DFT results

We ran HSE06 on ScPt2Cu (I4/mmm) and found that its electronic density of states near the Fermi level (within about 0.2 eV) is 0.267 states/eV per atom, its ⟨vF⟩ is 7.831 10⁵ m/s, its shear modulus (VRH average) is 71.65 GPa, its VRH-averaged elastic modulus E is 189.0 GPa, its single-crystal elastic constant C11 is 237.7 GPa and its single-crystal elastic constant C12 is 131.8 GPa.
When Al1 Ba1 Ga2 Zn1 (I-4m2) is calculated with MS2, the electronic density of states near the Fermi level (within about 0.2 eV) is 0.323 states/eV per atom.
We ran PBEsol on ScHf2Rh3 (P4/mmm) and found that its electronic density of states near the Fermi level (within about 0.2 eV) is 0.758 states/eV per atom, its free-carrier plasma energy averaged over all directions is 5.521 eV, its intraband plasma frequency ωp (E ∥ ab) is 5.113 eV, its ħω_p,c is 6.259 eV, its product of resistivity and electron mean free path, averaged over directions is 8.803 10⁻¹⁶ Ω m² and its resistivity–mean free path product in the basal plane is 9.404 10⁻¹⁶ Ω m².
When Ag1 C1 Sc1 Y2 (P4/mmm) is calculated with HSE06, the electronic density of states near the Fermi level (within about 0.2 eV) is 0.855 states/eV per atom.
When Hf1 In1 Zr1 (P4/nmm) (-2.4% biaxial strain in the (110) plane) is calculated with r2SCAN+SOC, the electronic density of states near the Fermi level (within about 0.2 eV) is 0.778 states/eV per atom.
When C1 Hf1 Sb1 Ta1 (P63mc) (on the lattice of HfZrCSb) is calculated with BEEF-vdW, the electronic density of states near the Fermi level (within about 0.2 eV) is 0.488 states/eV per atom.
We ran MN12-SX on Cu1 Nb2 Sb3 (P-4m2) (-0.75% uniaxial strain along [001]) and found that its electronic density of states near the Fermi level (within about 0.2 eV) is 0.383 states/eV per atom.
We ran BLYP on Cu1 Hf1 In1 (Immm) and found that its electronic density of states near the Fermi level (within about 0.2 eV) is 0.750 states/eV per atom.
When InP (I4/m) (at 1 GPa) is calculated with LDA, the electronic density of states near the Fermi level (within about 0.2 eV) is 0.394 states/eV per atom.
We ran r2SCAN on Hf1 Li2 Zn3 (P4/mmm) and found that its electronic density of states near the Fermi level (within about 0.2 eV) is 0.475 states/eV per atom.
When ordered Mo0.5W1.5Ta (P2/m) is calculated with LDA (VWN), the electronic density of states near the Fermi level (within about 0.2 eV) is 0.476 states/eV per atom.
When 1T-TiSe2 (P-3m1) is calculated with LDA, the electronic density of states near the Fermi level (within about 0.2 eV) is 0.349 states/eV per atom and the ⟨vF⟩ is 4.426 10⁵ m/s.
We ran LDA on Fe1 Ga2 Se4 (P-42m) (remark: not the ground state) and found that its electronic density of states near the Fermi level (within about 0.2 eV) is 0.357 states/eV per atom, its spin polarization ratio near the Fermi energy is -99.70 % and its maximum atom-resolved spin moment is 3.349 Bohr magnetons.
When Mo1 P2 (Cmc21) (-2% biaxial strain in the (100) plane) is calculated with HSE06, the electronic density of states near the Fermi level (within about 0.2 eV) is 0.134 states/eV per atom, the strain energy per atom is 16.64 meV per atom and the avg. in-plane stress (+ = tension) is -9.568 GPa.
We ran LDA on P1 Si1 Ta1 (P4/nmm) (on the lattice of TaSiAs) and found that its electronic density of states near the Fermi level (within about 0.2 eV) is 0.250 states/eV per atom.
We ran r2SCAN on Mo1 Nb1 W8 (P-1) (-4.5% biaxial strain in the (001) plane) and found that its electronic density of states near the Fermi level (within about 0.2 eV) is 0.416 states/eV per atom, its strain energy per atom is 114.9 meV per atom and its avg. in-plane stress (+ = tension) is -27.19 GPa.